First-principles data

Compound	Symmetry	Case	Method	Remark	Result	measured
hcp Ag(0001) surface	-	9.6 Å thick layer	PET-OMat-S (machine-learned potential)	-	surface energy σ 0.70 J/m²	Ag (Fm-3m): mean surface energy = 1.14 J/m² (crystal-vapour)
diamond cubic Si(110) surface	-	H-passivated thin film, t = 17.4 Å	DFT (PBE)	-	electron affinity 3.78 eV	-
monoclinic ordered Sc0.125In0.125Al0.75N	Cm	-	DFT (PBEsol)	-	density ρ 3.923 g/cc; mean nearest-neighbour distance 1.914 angstrom; cell parameter a 21.57 angstrom; cell parameter along the b axis 3.197 angstrom; cell length c 5.506 angstrom; β (conventional cell) 104.8 degrees	-
Cd2Zn2S3Te	P3m1	(11-20) surface, 4.0 Å film	PET-OMAD-S+D3(BJ) (machine-learned potential)	-	surface energy σ 0.44 J/m²	-
trigonal Si3Ge2Sn(11-20) surface	P3m1	H-passivated thin film, t = 6.1 Å	DFT (PBE)	-	E_vac − E_VBM 4.77 eV	-
rhombohedral SbGaSe2Te	R3m	two-dimensional crystal, 2 ML	optB88-vdW	doubtful: it includes the strain energy of another functional's geometry	energy of cleavage 0.39 J/m²	-
rhombohedral Sb2Se3	R-3m	sheet, 2 layers	DFT-LDA	-	electron affinity 4.96 eV	Sb2Se3 (Pnma): electron affinity = 4.15 eV
tetragonal AlAgTe2(110) surface	I-42d	8.8 Å thick layer	DFT (PBEsol)	doubtful: it includes the strain energy of another functional's geometry	surface energy σ 0.32 J/m²	-
trigonal In2CuAu(10-10) surface	P-3m1	14.6 Å thick layer	AM05	doubtful	DOS near EF (about ±0.2 eV) 0.377 states/eV per atom	-
tetragonal ordered Sn0.5Ge0.5S2	I41/a	two-dimensional crystal, 3 ML	r²SCAN+D3(BJ)	-	electron affinity 4.58 eV	-
Nb2O5	Pmmn	(010) surface, 12.9 Å film	DFT (PBE)	-	electron affinity 4.72 eV	Nb2O5 (phase not stated): electron affinity = 4.25 eV
MgAgSb	I-4m2	neutral Ag-on-Mg antisite, under +1.2% of biaxial strain in the (001) plane, 24-atom cell, from the pure elements	TPSS	doubtful: it includes the strain energy of another functional's geometry	formation energy E_f 0.93 eV	-
Rb2CO3	P63/mcm	(10-11) surface, 6.1 Å film	MS2	-	electron affinity 0.61 eV	-
orthorhombic ordered Sn0.5Si0.5O2	Pmn21	-	DFT (PBE)	-	calculated band gap 2.04 eV	-
monoclinic CoMo2S4	C2/m	-	DFT (PBEsol)	-	DOS near EF (about ±0.2 eV) 0.500 states/eV per atom	-
monoclinic Nb5TeSeS2	Cm	-	PET-OMat-S (machine-learned potential)	-	formation energy -0.70 eV atom⁻¹	-
rhombohedral SnMnCl6	R3	two-dimensional crystal, 2 ML	rev-vdW-DF2	doubtful: the reference from which the result counts may be unsound	electron affinity 5.44 eV	-
Cu3Au-type Cu3Pt	-	neutral Cu vacancy (V_Cu), 32 atoms/cell	DFT (PBEsol)	-	DOS near EF (about ±0.4 eV) 0.445 states/eV per atom	-
In6GaSb7	R3m	neutral In-on-Sb antisite (site 2 of 7), 42-atom cell	DFT-LDA	-	DOS near EF (about ±0.4 eV) 0.163 states/eV per atom	-
rhombohedral Al2GaScS6	R3	Al-site Zn (Zn_Al) (site 2 of 2), 1 out of 6	DFT (PBE)	-	substitutional energy 2.41 eV	-
orthorhombic TaTlS3(010) surface	Pnma	6.9 Å thick layer	DFT (PBEsol)	-	E_vac − E_VBM 5.95 eV	-
TiO2-II(100) surface	Pbcn	9.1 Å thick layer	DFT (PBEsol)	-	surface energy σ 1.30 J/m²	TiO2 (rutile, P42/mnm): mean surface energy = 2.2 J/m² (surface enthalpy)
rhombohedral AlScCTe	R3m	neutral interstitial H (H_i), 28-atom cell, chemical potentials of the pure elements	DFT (PBEsol)	-	formation energy E_f -0.44 eV	-
rhombohedral MnCdSe2(11-20) surface	R3m	6.4 Å thick layer	MACE-MPA-0+D3(BJ) (machine-learned potential)	-	surface energy σ 0.58 J/m²	-
Ta5WC6	Cmmm	(010) surface, 6.7 Å film	DFT (PBE)	-	DOS near EF (about ±0.2 eV) 0.433 states/eV per atom	-
tetragonal V2InYO8	I-4	neutral vanadium vacancy (Vac_V) (site 1 of 2), 24-atom cell, chemical potentials of the pure elements	DFT (PBEsol)	-	formation energy E_f 15.32 eV	-
cubic Bi2K	Fd-3m	K-site Y (Y_K), 1 out of 8	DFT (PBEsol)	doubtful: the k-mesh, or the interpolation on it, may be too coarse	substitutional energy 1.49 eV	-
HfZrBr8	P2	neutral Br interstitial, 30-atom cell	DFT (r2SCAN)	-	total magnetic moment per cell 1 μB; largest local spin magnetic moment μ_spin 0.350 μB	-
Co2Ag2Si3Ge	Pm	-	DFT (PBE)	doubtful: it includes the strain energy of another functional's geometry	ΔH_mix relative to CoAgSi2 (Pmc21) and CoAgGe2 (Pmc21) -4.009 meV/atom	-
trigonal ordered HgS0.5Se0.5	P3m1	S-site Bi (Bi_S) (site 1 of 2), 1 out of 8	AM05	doubtful: the moment doesn't fit the electron count, so bands are partly filled on this k-mesh	total magnetic moment per cell 0.669 μB; largest local spin magnetic moment μ_spin 0.191 μB	-
monoclinic ordered CaAs2.5P0.5	Cm	-	TPSS	doubtful: it includes the strain energy of another functional's geometry	formation energy -0.63 eV atom⁻¹	-
Ga3Al2As2Sb3	Cm	neutral Ga-on-Al antisite, 30-atom cell, from the pure elements	DFT (PBEsol)	-	formation energy E_f 0.03 eV	-